First-principles data

CaIn2Se4 (Fddd) by r²SCAN+rVV10 => theoretical E_gap 2.03 eV
orthorhombic CoNiB (Fmmm) by r2SCAN meta-GGA => formation energy from the elements -0.22 eV atom⁻¹
orthorhombic SrSnO₂ (Pmmn), scheme: MBD-FI, parts: layers by HSE06 without dispersion (on r²SCAN+rVV10's structures) => exfoliation energy (HSE06, no vdW correction) 5.8 meV Å⁻²
orthorhombic Cu₂ZnSiSe₂S₂ (Pmn2₁) by r2SCAN meta-GGA => mean atomic volume 19.5 Å3/atom
monoclinic Mg₇Zn₅₆SnO₆₄ (Cm) by HSE06 hybrid DFT => theoretical E_gap 0.84 eV
cubic Mg₆TiO₈ (Fm-3m) by DD-r²SCANH => theoretical E_gap 7.10 eV
monoclinic Ir₂AsO₆ (C2/m) by GGA-PBEsol => volumetric mass density 9.55 g/cm^3, ΔE vs. competing phases 210 meV/atom, DOS(E_F) 0.30 per eV per atom
monoclinic Sc₆O₅ (C2/m) by RPBE => E_ads(H) from RPBE -0.42 eV
orthorhombic YCuSi₂ (Cmcm) by r2SCAN meta-GGA => mean atomic volume 16.8 Å3/atom
Ca8YCr7F40 (P-1) by r²SCAN+U => theoretical E_gap 3.30 eV
Rb3SmF6 (P21/c) by r²SCAN+rVV10 => mean atomic volume 21.0 Å3/atom
CaTi2O4-type MgAl₂O₄, (130) surface plane by r2SCAN meta-GGA => valence band maximum below the vacuum level 5.85 eV